DFT results

rhombohedral Ca3Pt7Au2 [R-3m] by DFT-r2SCAN → plasma energy 3.21 eV, rms band velocity at the Fermi level 3.47 ×10⁵ m/s, product of electrical resistivity ρ and carrier mean free path λ 18.7 ×10⁻¹⁶ Ω m², plasma frequency along the direction where it is lowest 2.74 eV, maximum plasma frequency 3.43 eV, best-axis ρλ 17.4 ×10⁻¹⁶ Ω m²
CaCuScTeSe2 [Cmcm] by DFT-r2SCAN → ΔE_hull 61 meV atom⁻¹, energy of cohesion 4.37 eV atom⁻¹, density 5.04 g/cm³, SOC-corrected formation energy -1.482 eV atom⁻¹